With r2SCAN, we obtain for HfSnTe4 (Imma) a volume of 33.4 Å³/atom.

Calculations on Si7Ge (Cm) with PBEsol yield a volume of 20.3 Å³/atom.

With PBE, we obtain for tetragonal NaLiCl<sub>2</sub> (P4/mmm, No. 123) a volume of 20.4 Å³/atom.

With r2SCAN, we obtain for vacancy-ordered double perovskite Cs<sub>2</sub>PtBr<sub>6</sub> (Fm-3m, No. 225) a volume of 35.0 Å³/atom.